Simulation summary

[HSE06 ΔSCF on r2SCAN+rVV10 geometries] hydroxylated wurtzite ZnO(0001), with 5.6 bridging OH per nm², Cl atom (bonded to O and Zn of the surface; accepting an H bond from O) of reacted Cl2 (split into Cl (on Zn) and Cl (on O and Zn)), coverage 0.92 per nm² (remark: not checked against measurements; the slab has an unscreened polarization field; other products may be lower; less sure, as electrons probably drifted into a level that the hole pulls down): Cl 2p3/2 BE shift (reference: Cl attached to Cl in Cl2 vapor) = -3.84 eV
[DFT (r2SCAN)] NiSi in Pnma, #62, C_Ni–O_Ni defect pair, with both C and O off-center,, MnP type structure, 96-site supercell, 2.78 Å apart, on lattice sites 2.65 Å apart, sharing no host neighbours, C beside 4 Si and 1 Ni, O beside 3 Si (remark: not checked against measurements; may include binding to the vacancies beside the guests; the interaction reaches far, so further shells and periodic images may matter): E_bind (> 0 attractive, < 0 repulsive) = 0.728 eV
[RPBE ΔSCF on r2SCAN+rVV10 geometries] bare θ-TaN(0001), ending in Ta, surface Ta atom (bonded to H and 3 N; level with the adsorbate-free surface's top heavy atom) beside reacted EtOH (split into C2H5O (on Ta) and H (on Ta)), coverage 1.12 per nm² (remark: its lab check passed, but had no case like this; the surface is metastable, as it has a lower form; its calibration, in a metal, may not carry over; other products may be lower): Ta 4f7/2 binding energy (referenced to the Fermi level, calibrated to one measured line) = 22.55 eV
[r2SCAN with HSE06 band edges] zinc-blende ZnS in F-43m, #216, palladium atom occupying a zinc lattice site (Pd_Zn): ZPL energy for hole capture by the -1 charge state = 1.81 eV, structural relaxation energy after a defect of charge -1 captures a hole = 0.28 eV, average phonon energy for hole capture in charge state -1 = 28 meV, lower bound to the Huang-Rhys S factor for hole capture at a centre in charge state -1 = 10.2, classical energy barrier for hole capture by multiphonon emission at charge -1 = 2.06 eV, emission FWHM at 300 K for hole capture in charge state -1 = 0.30 eV
[hybrid DFT (HSE06)] interstitial H near the interface of amorphous Al2O3 on ZnO(11-20), 2.7 Å into the amorphous Al2O3 from interface 1, bonded to 1 O at charge +1, bonded to 2 Al at charge -1, Fermi level at the VBM of ZnO, against H2 molecules (remark: one site in one model; not converged with the cell's size; not checked against measurements): formation energy, charge state +1 = -3.74 eV, formation energy, charge state 0 = 2.55 eV
[DFT (PBEsol)] rutile GeO2 in P42/mnm, #136, palladium in an interstitial position (Pd_i), in the lowest form on its migration path (remark: not checked against measurements): relaxation volume of the defect with charge +2, electron chemical potential at the VBM = 21.7 Å³, relaxation volume ΔV_rel of the +2 charge state, Fermi energy at the conduction band edge = 38.2 Å³
[LAK on r2SCAN geometries] cubic In2O3 (space group Ia-3) in which La replaces 1.56% of the In atoms (4.8×10²⁰ cm⁻³), periodic array of neutral dopants, site beside 6 O, at the undoped r2SCAN lattice, site symmetry 2, no spin-orbit coupling (remark: the same calculation in HSE06 missed its lab check; another form is close in energy, and other methods may prefer it): theoretical Eg(doped) − Eg(undoped), taken between host-like band edges = 0.067 eV
[HSE06 ΔSCF on r2SCAN+rVV10 geometries] monoclinic ZrO2(-111) hydroxylated to 4.5 bridged OH groups/nm², C atom (bonded to H, N and C, and to Zr of the surface) of intact adsorbed pyrrole, coverage 0.75 per nm² (remark: its lab check passed, but had no case like this): C 1s BE (vs. E_vac of the adsorbate-free surface, one-point calibration to experiment) = 289.82 eV
[ωB97M-V//ωB97X-D3(BJ)] the gas-phase dissociation Zr(tBu)(OMe)3⁻ → Zr(tBu)(OMe)2 + OCH3⁻ (remark: not checked against measurements; the ion is at best metastable): D(0 K) = 3.21 eV
[a mean-field microkinetic model on r2SCAN+rVV10//rev-vdW-DF2 (worse than guessing on published processes)] thermal-mode ALD Ir on Ir(100) (precursor: Ir(CH2CHCH2)(CO)3, co-reactant: O2), doses: 10 Pa for 2 s then 100 Pa for 10 s, with 5 s purges (remark: this model missed its lab check; the precursor already loosens a ligand as it lands; the model has no sink for the precursor's carbon, so any that stays limits growth; no sign that the precursor is stable): highest temperature of the ALD window, scanned from 50 to 400 °C = 300 °C
[DD-PBE0 on HSE06 geometries] theta-Al2O3, vacancy–magnesium complex (V_O–Mg_Al), charge 0, spin 1/2, on the O site with 3 Al at a mean 1.83 Å and the Al site with 6 O at a mean 1.93 Å, about C1 symmetry, nucleus: Al with 5 O at 1.85 to 1.91 Å, 3.45 Å from the atom with the most spin (remark: this charge is never the stable one; the isotropic part lacks core polarization): ²⁷Al isotropic hyperfine coupling constant = 39.1 MHz, ²⁷Al dipolar hyperfine coupling b (A∥ = a_iso + 2b) = 5.69 MHz
[harmonic transition-state theory on RPBE//rev-vdW-DF2] reaction Al(acac)I* → AlI* + acac* on Al-terminated NiAl(100), acac: acetylacetonate: log10 of the forward rate coefficient in s⁻¹ at 200 °C = 6.5, log10 of the forward rate coefficient in s⁻¹ at 300 °C = 7.8, log10 of the forward rate coefficient in s⁻¹ at 400 °C = 8.7, log10 of the reverse rate coefficient in s⁻¹ per surface site at 300 °C, for unit coverages of the reacting species = 4.9
[r2SCAN+rVV10] Si(100)-(2×1):F with F–Si–Si–F dimers, Ru atom (in O2Ru; bonded to 2 O, and to 2 Si of the surface) of reacted RuO4 (split into O2Ru (on Si) and 2 × O (on Si)), coverage 0.85 per nm² (remark: other products may be lower): length of the shortest ruthenium–oxygen bond = 1.66 Å, longest Ru–O bond = 1.79 Å, shortest Ru–Si_surf bond distance = 2.33 Å, max. Ru-Si bond length (adsorbate-substrate) = 2.41 Å, Δz above the uppermost heavy atom of the adsorbate-free surface = -0.7 Å
[r2SCAN+rVV10] AlN(0001), with OH on three in four of the top Al atoms and H2O on the rest, etch step *Al + *OH + HI(g) → *Al-I + H2O(g) (HI turning OH into H2O), 1.00 nm² cell (remark: other bonds change too; the polar slab has an unscreened field; the surface is metastable, as it has a lower form): product Al-I bond length (new bond) = 2.63 Å
[HSE06 + one-dimensional multiphonon theory] ordered Hf0.5Zr0.5O2 in Pc, #7, iron atom occupying a hafnium lattice site (Fe_Hf), net spin 5 μB at charge -1 and 4 μB at charge -2 (remark: from an extrapolated curve; such values missed their lab check badly, and real capture can be far faster): direct multiphonon-emission cross section for conduction-band electron capture at 300 K, q = -1 = 1.1e-21 cm², direct multiphonon-emission cross section for conduction-band electron capture at 150 K, q = -1 = 1.1e-22 cm², direct multiphonon-emission cross section for conduction-band electron capture at 450 K, q = -1 = 6.7e-21 cm², direct multiphonon rate coefficient for electron capture at T = 300 K into the defect with initial charge q = -1 = 9.5e-15 cm³/s, thermal activation energy of σn near 300 K, electron capture at q = -1 = 0.11 eV
[PBE0-D3(BJ)//ωB97X-D3(BJ)] gas-phase ion-pair formation e⁻ + SbH2(NHtBu) → SbH(NHtBu)⁺ + H⁻ + e⁻ (remark: not checked against measurements): thermochemical threshold Eth(0 K) = 8.67 eV
[r2SCAN+rVV10 on rescaled rev-vdW-DF2 geometries] outward diffusion of O at the Si/Ti-terminated C54-TiSi2(131) surface, axes a < b < c, the most weakly bound atom of an adsorbed layer of 5.4 O atoms/nm² (4 per cell), with the others left on the surface, from its most stable site up to 2.15 Å deep to that on the surface (remark: not checked against measurements; metastable, as a structure with another adatom moved lies lower; a lower route may have been missed; the saddle leads to a state with another adatom moved): Ea (overall, without ZPE) = 0.13 eV
[rev-vdW-DF2] elementary step SiHCl3* → SiHCl2* + Cl* on the Si termination of NbSi2(10-12) at 5.2 nm⁻² I precoverage, 1.53 nm² cell (remark: not checked against measurements; the surface itself rearranges): reaction energy with each species adsorbed separately = -0.51 eV
[hybrid DFT (HSE06)] ordered GeSe0.75S0.25 in P-1, #2, bismuth atom occupying a selenium lattice site (Bi_Se), an ordered alloy, on the 2i site with 3 Ge neighbours at a mean 2.57 Å, with the pure elements as reservoirs (remark: not checked against measurements): defect formation energy at mid-gap = 1.75 eV, q minimizing the formation energy E_f(q) at EF = Eg/2 above the VBM = -1 e, charge-state +1 formation energy (EF at the VB maximum) = 1.74 eV, charge-state 0 formation energy (EF at the VB maximum) = 2.01 eV, charge-state -1 formation energy (EF at the VB maximum) = 2.48 eV
[DFT (r2SCAN)] Ga-Zn-O in the amorphous phase (Ga:Zn at. ratio 1:5), O atom (bonded to 1 Ga and 3 Zn; to 1 Ga and 2 Zn without the defect; 2.50 Å from the defect) at an O vacancy holding two H (charge +2; as one H on metal and a hydroxyl; the missing O was bonded to 1 Ga and 3 Zn; nearest metals Ga at 1.7 Å, Zn at 2.1 Å, Zn at 2.1 Å, Zn at 2.3 Å and Zn at 3.4 Å) (remark: not checked against measurements; a learned potential made the glass; without the cell's charged background, about 0.2 eV higher per unit of positive charge; with the core hole its sign may differ): O 1s XPS binding energy shift (initial-state approximation) referenced to the mean of all O sites in the defect-free film = 0.60 eV, initial-state oxygen 1s core-electron binding energy minus that of the same atom without the defect = 0.97 eV
[LDA on r2SCAN+rVV10 geometries] t-PbZr0.5Ti0.5O3(001) (space group P4mm) between Ni-terminated NiAl(001) electrodes in short circuit, 17 cation planes thick, ending in PbO, ordered alloy, CsCl-type NiAl strained to fit the film, abrupt single-domain model (remark: the same calculation in r2SCAN+rVV10 missed its lab check; includes any change in the interface's bonding): change in electron Schottky barrier height on polarization reversal (P away from minus toward the electrode) = 0.70 eV
[DFT (r2SCAN)] Ni2Al3 in P-3m1, V migration by the vacancy mechanism, on Al's site, paired with a vacancy of Al, rich limits set by the pure elements or spontaneous vacancies, ignoring other compounds (remark: this method missed its lab check; an upper bound; diffusion in real samples may be far faster): diffusion activation energy at the equilibrium vacancy concentration under Ni-rich conditions = 2.83 eV, diffusion activation energy at the equilibrium vacancy concentration under Al-rich conditions = 3.89 eV
[DFT (r2SCAN)] lateral B diffusion within the coincidence-lattice interface of Cu(111) on N-terminated TiN(111), matched at 4:3 surface cells, rotated by 30°, TiN strained by -2.4% and -2.4% (remark: this method missed its lab check; an idealized interface): relative energy of substitutional B, referenced to the most stable B state there = 0.04 eV, E(B_i) − E(most stable B state there) = 0.00 eV
[r2SCAN on HSE06 geometries] monoclinic Ga2O3, tin–lithium complex (Sn_Ga–Li_Ga), charge +1, spin 1, on the Ga site with 4 O at a mean 1.84 Å and the Ga site with 6 O at a mean 2.00 Å, about Cs symmetry, nucleus: Ga with 6 O at 1.93 to 2.07 Å, 2.01 Å from the atom with the most spin, mean of 2 alike (remark: the isotropic part lacks core polarization; in a test radical the isotropic part was over 25% off the all-electron value): Fermi contact term for ⁶⁹Ga = -29.7 MHz, dipolar hyperfine coupling T(⁶⁹Ga) (A∥ = A_iso + 2T) = -0.35 MHz
[hybrid DFT (HSE06)] polar-face SiO2/4H-SiC structure with one O atom near the interface replaced by N, 0.9 Å into the amorphous SiO2 from interface 1, the Si face, (0001), of 4H-SiC against SiO2, at a site bonded to 2 Si (remark: one site in one model; its rebonding leaves an atom further out short of a bond): total spin magnetization in charge state +2 = 1 μB, shortest bond length of the N atom, to C, charge state +2 = 1.429 Å, partial charge of the nitrogen atom from intrinsic atomic orbitals, charge state +2 = -0.56 e, Hirshfeld spin moment of the N atom carrying the most spin, charge state +2 = 0.42 μB
[r2SCAN+rVV10] perovskite-type CaTiO3 with 2 Ta on the Ti sublattice and 1 vacancy on the Ca sublattice per 8 formula units, lowest arrangement found, stress-free, space group P1, pseudocubic axes a ≤ b ≤ c (remark: not checked against measurements; the perovskite cell's tilts and polarity may come from its cation order): average bond angle at the anions bridging octahedra = 154.1 °, maximum angular distortion of the unit cell from 90° = 1.1 °
[hybrid DFT (HSE06)] cubic Y2O3 in Ia-3, Zn on Y's site, charge +2, spin 3/2, on the Y site with 6 O at a mean 2.28 Å, about C3 symmetry, nucleus: Y with 6 O at 2.20 to 2.39 Å, 2.39 Å from the atom with the most spin, mean of 3 alike (remark: a lower, rearranged state exists; the ground state is unsure; the isotropic part lacks core polarization): smallest-magnitude principal value of the ⁸⁹Y hyperfine tensor = 1.51 MHz, ⁸⁹Y hyperfine A-tensor eigenvalue of second-largest magnitude = 2.61 MHz, ⁸⁹Y hyperfine A-tensor eigenvalue of largest magnitude = 2.69 MHz
[hybrid DFT (HSE06)] bixbyite In2O3 in Ia-3, #206, molybdenum–carbon complex (Mo_In–C_O), in its lowest form at each charge (remark: not checked against measurements): relaxation volume of the defect with charge +1, electron chemical potential at the VBM = -1.9 Å³, relaxation volume ΔV_rel of the +1 charge state, Fermi energy at the conduction band edge = 4.1 Å³, lower bound over defect orientations of the formation energy change per unit tensile biaxial strain in the (001) plane, charge +1, Fermi level at VBM = 17 meV/%, upper bound over defect orientations of the formation energy change per unit tensile biaxial strain in the (001) plane, charge +1, Fermi level at VBM = 25 meV/%, dE_f/dε for uniaxial stress ∥ [110] (ε > 0 in tension, q = +1, EF = E_VBM, min. over orientations) = -19 meV/%, upper limit over orientations of the formation energy vs. tensile strain slope, uniaxial stress along [110], charge +1, Fermi energy at the valence band edge = 30 meV/%
[DFT (r2SCAN)] Ti at the coincidence interface of Ir(111) with Ti(0001), one solute atom per 1.02 nm², matched at 16:13 surface cells, rotated by 13.9°, Ti strained by 2.7% and 2.7% (remark: this method missed its lab check; an idealized interface, with no sites tried inside the Ti; the interface's composition is only metastable; the conductor would break within itself first): Rice-Wang change in work of separation per solute atom, solute on the Ir fracture surface (negative if embrittling) = -0.50 eV, work of separation with solute minus that without, per area (solute on the Ir side of the fracture) = -0.08 J/m²
[rev-vdW-DF2] subsurface interstitial H under the Mo/Si-terminated tetragonal MoSi2(110) surface, 1.9 H atoms/nm², most stable site 2.15 to 4.3 Å deep (remark: this method missed its lab check on pure metals): E_abs(H) vs. ½ H2(g) (exothermic if < 0) = 0.96 eV, ΔE relative to on-surface H = 1.25 eV
[r2SCAN with a full core hole] amorphous In-Zn oxide (In:Zn = 5:1), O atom (neighbours In at 2.07 Å (which has 6 O), In at 2.07 Å (6 O), In at 2.15 Å (6 O)), defect-free, quenched sample 2, 1 eV broadening, energy scale calibrated to ZnO's measured peak (remark: not checked against measurements; a learned potential made the glass): absolute height of the 1st of 4 peaks in the oxygen K-edge absorption spectrum = 1.22 Mb, absolute height of the 2nd of 4 peaks in the oxygen K-edge absorption spectrum = 0.66 Mb, O K-edge absorption cross section at the 3rd of 4 peaks = 0.51 Mb, O K-edge XAS peak cross-section (peak 4 of 4) = 0.39 Mb
[HISS] an O vacancy holding one H in amorphous Sn-Zn oxide (Sn:Zn = 1:1) (remark: a learned potential made the glass; not checked against measurements; some of its traps are shallow in r2SCAN, and may ionise in a larger cell): standard deviation over sites of the Fermi level at which charge states +1 and -1 have equal formation energy = 0.40 eV, std. dev. of ε(+1/-1) across sites, each charge state taken after any hop to lower energy = 0.25 eV